DFT results

PbS (Fm-3m) was studied in r2SCAN (remark: a coarse k-mesh leaves it low), where its electronic dielectric constant equals 13.7. Experimentally, it has an electronic permittivity of 17.2 (298 K).
Within r²SCAN+rVV10, the LaRh<sub>2</sub>(111)/Si<sub>2</sub>N<sub>2</sub>O(110) interface (remark: this method failed a lab check: work of separation) is found to have a separation work of 2.96 J/m².
SrMg<sub>2</sub>As<sub>2</sub>(10-11) contacted by Nb<sub>4</sub>O<sub>5</sub>(101) was studied in r²SCAN+rVV10 with HSE06 band edges (remark: this method failed a lab check: a barrier's change between two metals on one substrate), where its Schottky barrier Φ<sub>n</sub> equals 0.73 eV and its Schottky barrier Φ<sub>p</sub> equals 1.13 eV.
the CuGaTe<sub>2</sub>(110)/Ba<sub>2</sub>OTe(001) interface was studied in r²SCAN+rVV10, where its separation work equals 0.32 J/m², its shortest interatomic distance across the interface equals 2.71 angstrom and its interfacial dipole shift equals 0.97 eV.